{"formula": "PbY2O2", "sg": "I4/mmm", "xc": "DFT (r2SCAN)", "elastic shear modulus [GPa]": 33, "Young modulus [GPa]": 86}
{"formula": "HgSc2F6", "sg": "Fd-3m", "xc": "r²SCAN+rVV10", "atomic volume [Å³ per atom]": 17.7}
{"formula": "NiSi (nickel monosilicide)", "sg": "Immm", "xc": "DFT (r2SCAN)", "volumetric mass density [g cm⁻³]": 5.76, "E_coh per atom [eV atom⁻¹]": 5.08, "D(EF) [per eV per atom]": 0.363, "experiment": "NiSi (Pnma): density 5.927 g/cm³ (X-ray)"}
{"formula": "AlTi15O32", "sg": "P-4m2", "xc": "r²SCAN+U", "remark": "the magnetic order is undecided", "largest local moment [μB]": 0.16, "net magnetization [T]": 0.02, "abs(P(EF)) [%]": 74, "energy change from FM to the most stable non-FM ordering [meV per magnetic atom]": 0.0}
{"formula": "Sr4O3", "sg": "R-3m", "xc": "rev-vdW-DF2", "energy barrier for interlayer sliding [meV/Å^2]": 2.88, "energy barrier for interlayer sliding at the more resistant gap if two exist [meV/Å^2]": 2.88}
{"formula": "In4Te3Se", "sg": "P2/c", "case": "(001) surface", "xc": "r²SCAN+rVV10", "work function [eV]": 4.11}
{"formula": "Y3MgNi2Bi4", "sg": "R3m", "xc": "HSE06+D3", "volumetric mass density [g cm⁻³]": 8.65, "formation energy ΔEcp relative to the most competing phases [meV/atom]": 45}
{"formula": "Ca2P2O7·H2O", "sg": "P21/c", "xc": "DFT (r2SCAN)", "volumetric mass density [g cm⁻³]": 2.78, "formation energy ΔEcp relative to the most competing phases [meV/atom]": 22, "E_coh per atom [eV atom⁻¹]": 5.31, "experiment": "CaHPO4 (triclinic, P-1): density 2.92 g/cm³"}
{"formula": "NaPd2Pt6Si6", "sg": "Cmm2", "case": "interstitial He atom", "xc": "DFT (r2SCAN)", "remark": "in a cell of 15 atoms", "Eb of one added He atom [eV]": -0.36, "ΔV_rel(He_i) [Å3]": 1.5}
{"formula": "CdZnHf4N3", "sg": "P63mc", "xc": "DFT (r2SCAN)", "magnetization M [Bohr magnetons per atom]": 0.00}
{"formula": "Ba3HfSnSe4S3", "sg": "P63", "xc": "r²SCAN+rVV10", "K0 [GPa]": 30}
{"formula": "Ti2Os3Al", "sg": "P-3m1", "xc": "DFT (r2SCAN)", "K0 [GPa]": 261}
{"formula": "LiMnPt2", "sg": "I4/mmm", "xc": "DFT (r2SCAN)", "K0 [GPa]": 146}
{"formula": "GdPaO4", "sg": "I41/amd", "xc": "hybrid DFT (HSE06)", "calculated E_gap [eV]": 4.37}
{"formula": "CdZn6O7", "sg": "R3", "xc": "hybrid DFT (HSE06)", "atomic volume [Å³ per atom]": 12.5}
{"formula": "WCo5NiAl", "sg": "P4/mmm", "xc": "DFT (r2SCAN)", "elastic shear modulus [GPa]": 104, "Young modulus [GPa]": 265}